With r²SCAN + spin-orbit coupling, we obtain for holes in TaPtTe5 in Cmcm (remark: The undoped crystal's own electrons and holes change the coefficient by 10 μV/K or more up to 10²¹ per cm³ at 300 K, up to 10²¹ at 600 K and up to 10²¹ at 900 K, and the second set's often at heavier doping and lower temperature too. Those values, of which some even have their sign reversed, hang on the overlap, and on giving electrons and holes the same relaxation time. r2SCAN can close a real gap) a thermoelectric power at 900 K and a carrier density of 1e+18 cm⁻³ of 9 uV/K, a thermoelectric power at 900 K and a carrier density of 1e+19 cm⁻³ of 9 uV/K, a thermoelectric power at 900 K and a carrier density of 1e+20 cm⁻³ of 9 uV/K and a thermoelectric power at 900 K and a carrier density of 1e+21 cm⁻³ of 1 uV/K.

Calculations on electrons in Sr2LaTaN4 in Pmn21 with HSE06 + spin-orbit coupling yield a thermoelectric power at 900 K and a carrier density of 1e+18 cm⁻³ of -662 uV/K, a thermoelectric power at 900 K and a carrier density of 1e+19 cm⁻³ of -464 uV/K, a thermoelectric power at 900 K and a carrier density of 1e+20 cm⁻³ of -270 uV/K and a thermoelectric power at 900 K and a carrier density of 1e+21 cm⁻³ of -99 uV/K.

With HSE06 + spin-orbit coupling, we obtain for n-type conduction in InPO4·H2O in P-1 a thermoelectric power at 900 K and a carrier density of 1e+18 cm⁻³ of -538 uV/K, a thermoelectric power at 900 K and a carrier density of 1e+19 cm⁻³ of -342 uV/K and a thermoelectric power at 900 K and a carrier density of 1e+20 cm⁻³ of -159 uV/K.

With r²SCAN + spin-orbit coupling, we obtain for n-type conduction in Ba2InO3Cl in P4/nmm a thermoelectric power at 900 K and a carrier density of 1e+18 cm⁻³ of -537 uV/K, a thermoelectric power at 900 K and a carrier density of 1e+19 cm⁻³ of -342 uV/K and a thermoelectric power at 900 K and a carrier density of 1e+20 cm⁻³ of -166 uV/K.

Calculations on n-type conduction in SiPN3 in P21 with r²SCAN + spin-orbit coupling yield a thermoelectric power at 900 K and a carrier density of 1e+18 cm⁻³ of -745 uV/K, a thermoelectric power at 900 K and a carrier density of 1e+19 cm⁻³ of -547 uV/K, a thermoelectric power at 900 K and a carrier density of 1e+20 cm⁻³ of -351 uV/K and a thermoelectric power at 900 K and a carrier density of 1e+21 cm⁻³ of -174 uV/K.

With r²SCAN + spin-orbit coupling, we obtain for p-type conduction in magnesium tin oxide MgSn2O5 in Cmcm a thermoelectric power at 900 K and a carrier density of 1e+18 cm⁻³ of 812 uV/K, a thermoelectric power at 900 K and a carrier density of 1e+19 cm⁻³ of 614 uV/K, a thermoelectric power at 900 K and a carrier density of 1e+20 cm⁻³ of 416 uV/K and a thermoelectric power at 900 K and a carrier density of 1e+21 cm⁻³ of 220 uV/K.

Calculations on p-type conduction in Ba2Nb6O15(TeO3)2 in C2/m with r²SCAN + spin-orbit coupling yield a thermoelectric power at 900 K and a carrier density of 1e+18 cm⁻³ of 807 uV/K, a thermoelectric power at 900 K and a carrier density of 1e+19 cm⁻³ of 609 uV/K, a thermoelectric power at 900 K and a carrier density of 1e+20 cm⁻³ of 410 uV/K and a thermoelectric power at 900 K and a carrier density of 1e+21 cm⁻³ of 211 uV/K.

With r²SCAN + spin-orbit coupling, we obtain for p-type conduction in sodium aluminum germanide NaAlGe in P4/nmm (remark: The undoped crystal's own electrons and holes change the coefficient by 10 μV/K or more up to 10²⁰ per cm³ at 300 K, up to 10²¹ at 600 K and up to 10²¹ at 900 K, and the second set's often at heavier doping and lower temperature too. Those values hang on the overlap, and on giving electrons and holes the same relaxation time. r2SCAN can close a real gap. HSE06 gives these bands no gap) a thermoelectric power at 900 K and a carrier density of 1e+18 cm⁻³ of 50 uV/K, a thermoelectric power at 900 K and a carrier density of 1e+19 cm⁻³ of 52 uV/K, a thermoelectric power at 900 K and a carrier density of 1e+20 cm⁻³ of 61 uV/K and a thermoelectric power at 900 K and a carrier density of 1e+21 cm⁻³ of 74 uV/K.

Calculations on p-type conduction in CaPtTeO6 in P312 with HSE06 + spin-orbit coupling (remark: The holes are so heavy that they may hop rather than move in bands, which the calculation assumes) yield a thermoelectric power at 900 K and a carrier density of 1e+18 cm⁻³ of 856 uV/K, a thermoelectric power at 900 K and a carrier density of 1e+19 cm⁻³ of 658 uV/K, a thermoelectric power at 900 K and a carrier density of 1e+20 cm⁻³ of 459 uV/K and a thermoelectric power at 900 K and a carrier density of 1e+21 cm⁻³ of 259 uV/K.

With r²SCAN + spin-orbit coupling, we obtain for holes in BaYAuSe3 in Cmcm a thermoelectric power at 900 K and a carrier density of 1e+18 cm⁻³ of 630 uV/K, a thermoelectric power at 900 K and a carrier density of 1e+19 cm⁻³ of 433 uV/K, a thermoelectric power at 900 K and a carrier density of 1e+20 cm⁻³ of 248 uV/K and a thermoelectric power at 900 K and a carrier density of 1e+21 cm⁻³ of 105 uV/K.

Calculations on p-type conduction in strontium gallium oxide Sr5Ga6O14 in P21/c with HSE06 + spin-orbit coupling (remark: The holes are so heavy that they may hop rather than move in bands, which the calculation assumes) yield a thermoelectric power at 900 K and a carrier density of 1e+18 cm⁻³ of 804 uV/K, a thermoelectric power at 900 K and a carrier density of 1e+19 cm⁻³ of 605 uV/K, a thermoelectric power at 900 K and a carrier density of 1e+20 cm⁻³ of 407 uV/K and a thermoelectric power at 900 K and a carrier density of 1e+21 cm⁻³ of 208 uV/K.

With HSE06 + spin-orbit coupling, we obtain for p-type conduction in pyrochlore yttrium digermanate a thermoelectric power at 900 K and a carrier density of 1e+18 cm⁻³ of 853 uV/K, a thermoelectric power at 900 K and a carrier density of 1e+19 cm⁻³ of 655 uV/K, a thermoelectric power at 900 K and a carrier density of 1e+20 cm⁻³ of 456 uV/K and a thermoelectric power at 900 K and a carrier density of 1e+21 cm⁻³ of 256 uV/K.

With HSE06 + spin-orbit coupling, we obtain for holes in Rb3PdH5 in P4/mbm a thermoelectric power at 900 K and a carrier density of 1e+18 cm⁻³ of 654 uV/K, a thermoelectric power at 900 K and a carrier density of 1e+19 cm⁻³ of 456 uV/K, a thermoelectric power at 900 K and a carrier density of 1e+20 cm⁻³ of 263 uV/K and a thermoelectric power at 900 K and a carrier density of 1e+21 cm⁻³ of 108 uV/K.

With HSE06 + spin-orbit coupling, we obtain for n-type conduction in Zr2TeS3 in C2/m a thermoelectric power at 900 K and a carrier density of 1e+18 cm⁻³ of 130 uV/K, a thermoelectric power at 900 K and a carrier density of 1e+19 cm⁻³ of 53 uV/K, a thermoelectric power at 900 K and a carrier density of 1e+20 cm⁻³ of -285 uV/K and a thermoelectric power at 900 K and a carrier density of 1e+21 cm⁻³ of -159 uV/K.

Calculations on p-type conduction in hafnium zirconium oxide Hf3ZrO8 in I-42m with r²SCAN + spin-orbit coupling yield a thermoelectric power at 900 K and a carrier density of 1e+18 cm⁻³ of 906 uV/K, a thermoelectric power at 900 K and a carrier density of 1e+19 cm⁻³ of 708 uV/K, a thermoelectric power at 900 K and a carrier density of 1e+20 cm⁻³ of 510 uV/K and a thermoelectric power at 900 K and a carrier density of 1e+21 cm⁻³ of 312 uV/K.

Calculations on p-type conduction in LaInGeS4 in P21 with r²SCAN + spin-orbit coupling yield a thermoelectric power at 900 K and a carrier density of 1e+18 cm⁻³ of 676 uV/K, a thermoelectric power at 900 K and a carrier density of 1e+19 cm⁻³ of 478 uV/K, a thermoelectric power at 900 K and a carrier density of 1e+20 cm⁻³ of 282 uV/K and a thermoelectric power at 900 K and a carrier density of 1e+21 cm⁻³ of 105 uV/K.